Crystal	Case	Functional	Remark	Result
clean TiN(100) surface	one impact of a neutral 35 eV Ar atom, incident along the normal, aimed at a point 0.1 Å from the highest Ti atom, on a line that passes 0.10 Å from Ti 0.2 Å below the top and 0.10 Å from N 2.2 Å below the top, slab at 0 K, depths below the host's highest atom, negative above it	r²SCAN molecular dynamics	one trajectory, not a mean	projectile depth position (t = 37.7 fs) -1.21 angstrom; projectile depth position (t = 55.4 fs) -1.86 angstrom; projectile depth position (t = 71.8 fs) -2.52 angstrom; projectile depth position (t = 88.1 fs) -3.19 angstrom; projectile depth position (t = 104.8 fs) -3.87 angstrom; projectile depth position (t = 119.7 fs) -4.49 angstrom
pristine monoclinic HfO2(-111)	one impact of a neutral 25 eV Ar atom, incident at 55° from the normal, on a line that passes 1.80 Å from Hf 1.2 Å below the top and 1.58 Å from O 0.4 Å below the top, slab at 0 K, depths below the host's highest atom, negative above it	r²SCAN molecular dynamics	one trajectory, not a mean	projectile depth position (t = 1.2 fs) -2.89 angstrom; projectile depth position (t = 7.1 fs) -2.51 angstrom; projectile depth position (t = 13 fs) -2.14 angstrom; projectile depth position (t = 18.9 fs) -1.77 angstrom; projectile depth position (t = 24.8 fs) -1.40 angstrom; projectile depth position (t = 30.8 fs) -1.04 angstrom
H-terminated Si(111) with 5.2 H per nm² replaced by F	one impact of a neutral 50 eV Ar atom, incident along the normal, on a line that passes 1.28 Å from F 1.6 Å above the top and 1.25 Å from Si 0.1 Å below the top, slab at 0 K, depths below the host's highest atom, negative above it	r²SCAN molecular dynamics	one trajectory, not a mean	projectile depth position (t = 27.3 fs) -0.76 angstrom; projectile depth position (t = 32.3 fs) -0.19 angstrom; projectile depth position (t = 60.4 fs) 2.71 angstrom; projectile depth position (t = 130.7 fs) 5.16 angstrom; projectile depth position (t = 351.2 fs) 3.49 angstrom; projectile depth position (t = 553.8 fs) 2.70 angstrom